With PBEsol ΔSCF on HSE06 geometries, we obtain for a Si atom (bonded to 3 O at 1.58 to 1.59 Å and 1 F at 1.68 Å; bonded to the added F; 1.4 Å into the amorphous SiO2 from the interface) at a regular Si-Si bond with added F (charge +1; 0.2 Å into the amorphous SiO2 from the interface) in a stack of SiO2 layer on the (001) surface of silicon (remark: atoms' shifts narrowly missed their lab check; one small model of the interface; a final state kept from drawing electrons into an empty level; the frozen core made Si's shifts 12% too large in test molecules; includes this model's interface dipole) a ΔE_B(Si 2p) referenced to the mean E_B inside the Si without the defect of 5.03 eV, an initial-state (IS) core-level shift ΔE_IS of Si 2p, with the mean binding energy inside the defect-free silicon taken as zero of 3.14 eV and a final-state relaxation part of the Si 2p chemical shift vs. the average line inside defect-free silicon of 1.89 eV. Calculations on a Si atom (bonded to 3 N at 1.76 to 1.86 Å and 1 Si at 2.48 Å; 1.8 Å from the defect's centre; 4.7 Å into the amorphous Si3N4 from the interface at the metal face (0001) of Al0.25Ga0.75N) at an N vacancy (charge -1; 5.3 Å into the amorphous Si3N4 from the interface at the N face (000-1) of Al0.25Ga0.75N) in a stack of Si3N4 on the polar planes of Al0.25Ga0.75N with HSE06 ΔSCF (remark: atoms' shifts narrowly missed their lab check; one small model of the interface; the frozen core made Si's shifts 12% too large in test molecules) yield an E_B(Si 2p, with defect) − E_B(Si 2p, same atom without defect) of -2.11 eV. Calculations on a Si atom (bonded to 1 O at 1.82 Å and 3 C at 1.85 to 1.86 Å; 1.9 Å from the defect's centre; 2.3 Å into the 4H-SiC from the interface) at a C vacancy (charge 0; 2.2 Å into the 4H-SiC from the interface) in a stack of SiO2/4H-SiC(11-20) interface with PBEsol ΔSCF on HSE06 geometries (remark: atoms' shifts narrowly missed their lab check; one small model of the interface; atoms move off their sites; the frozen core made Si's shifts 12% too large in test molecules) yield an E_B(Si 2p, with defect) − E_B(Si 2p, same atom without defect) of 0.99 eV, a Si 2p ΔBE, initial-state part (with defect minus without, same atom) of 0.92 eV and a contribution of final-state screening to the silicon 2p XPS shift compared with the same atom without the defect of 0.07 eV. Calculations on a Si atom (bonded to 3 O at 1.54 to 1.56 Å; 2.2 Å from the defect's centre; 3.6 Å into the amorphous SiO2 from the interface) at an O vacancy (charge +2; 3.1 Å into the amorphous SiO2 from the interface) in a stack of amorphous ZrO2 on an amorphous SiO2 substrate with PBEsol ΔSCF on HSE06 geometries (remark: atoms' shifts narrowly missed their lab check; one small model of the interface; a final state kept from drawing electrons into an empty level; the frozen core made Si's shifts 12% too large in test molecules) yield a core-level shift (CLS) of Si 2p from its mean binding energy inside the pristine (defect-free) amorphous SiO2 of 1.94 eV, an initial-state component of the Si 2p binding-energy shift, referenced to the average peak position inside the pristine a-SiO2 of 2.12 eV and a final-state relaxation component of the silicon 2p photoemission shift from the average line inside the amorphous SiO2 before the defect is introduced of -0.18 eV. With HSE06 ΔSCF, we obtain for a Si atom (bonded to 1 F at 1.58 Å, 2 O at 1.64 to 1.65 Å and 1 N at 1.75 Å; bonded to the added F; 2.4 Å into the amorphous Si4O5N2 from the interface) at an O vacancy with added F (charge 0; spin moment 1 μB; 2.1 Å into the amorphous Si4O5N2 from the interface) in a stack of Si4O5N2 layer on the (001) surface of silicon (remark: atoms' shifts narrowly missed their lab check; one small model of the interface; the mean of any spin-split line; the frozen core made Si's shifts 12% too large in test molecules; includes this model's interface dipole) a ΔE_B(Si 2p) referenced to the mean E_B inside the Si without the defect of 4.38 eV. With PBEsol ΔSCF on HSE06 geometries, we obtain for a Si atom (bonded to 1 H at 1.50 Å, 2 Si at 2.34 to 2.35 Å and 1 Ge at 2.40 Å; bonded to the added H; 1.5 Å into the Si0.75Ge0.25 from the Si0.75Ge0.25/SiO2 interface at the channel's upper face) at a Si vacancy with added 3 H (charge -1; 3.2 Å into the Si0.75Ge0.25 from the Si0.75Ge0.25/SiO2 interface at the channel's upper face) in a stack of HfO2/SiO2 on Si0.75Ge0.25(001) strained to Si (remark: atoms' shifts narrowly missed their lab check; one small model of the interface; the alloy is an ordered stand-in; the frozen core made Si's shifts 12% too large in test molecules) a shift in the silicon 2p core-electron binding energy from its mean inside the pristine Si0.75Ge0.25 of -0.51 eV, an initial-state contribution to the Si 2p core-level shift relative to the mean line position inside defect-free Si0.75Ge0.25 of -0.78 eV and a core-hole relaxation part of the Si 2p chemical shift with respect to the mean line inside the defect-free Si0.75Ge0.25 of 0.27 eV. With PBEsol ΔSCF on HSE06 geometries, we obtain for a Si atom (bonded to 4 O at 1.57 to 1.65 Å; 3.5 Å from the defect's centre; 0.9 Å into the amorphous SiO2 from the interface) at an O vacancy with 2 Al in place of Hf and Zr beside it (charge 0; 1.1 Å into the orthorhombic Hf0.5Zr0.5O2 from the interface) in a stack of orthorhombic Hf0.5Zr0.5O2(100) on amorphous SiO2 (remark: atoms' shifts narrowly missed their lab check; one small model of the interface; the alloy is an ordered stand-in; the frozen core made Si's shifts 12% too large in test molecules) an E_B(Si 2p, with defect) − E_B(Si 2p, same atom without defect) of 0.27 eV, a Si 2p ΔBE, initial-state part (with defect minus without, same atom) of 0.15 eV and a contribution of final-state screening to the silicon 2p XPS shift compared with the same atom without the defect of 0.12 eV. Calculations on a Si atom (bonded to 4 O at 1.59 to 1.63 Å; bonded to the added O; 4.3 Å into the amorphous SiO2 from the interface) at a Si dangling bond (backed by three O) with added OH (charge 0; 4.5 Å into the amorphous SiO2 from the interface) in a stack of film of SiO2 on (110) Si0.75Ge0.25 fully strained to Si with r2SCAN ΔSCF on HSE06 geometries (remark: atoms' shifts narrowly missed their lab check; one small model of the interface; the frozen core made Si's shifts 12% too large in test molecules) yield an E_B(Si 2p, with defect) − E_B(Si 2p, same atom without defect) of 0.26 eV. Calculations on a Si atom (bonded to 3 O at 1.61 to 1.63 Å and 1 Si at 2.41 Å; 1.2 Å from the defect's centre; 4.6 Å into the amorphous SiO2 from the interface) at an O vacancy (charge 0; 4.3 Å into the amorphous SiO2 from the interface) in a stack of GaN(1-100) with an overlayer of SiO2 with PBEsol ΔSCF on HSE06 geometries (remark: atoms' shifts narrowly missed their lab check; one small model of the interface; the frozen core made Si's shifts 12% too large in test molecules) yield a core-level shift (CLS) of Si 2p from its mean binding energy inside the pristine (defect-free) amorphous SiO2 of -0.84 eV, an initial-state component of the Si 2p binding-energy shift, referenced to the average peak position inside the pristine a-SiO2 of -0.35 eV and a final-state relaxation component of the silicon 2p photoemission shift from the average line inside the amorphous SiO2 before the defect is introduced of -0.49 eV.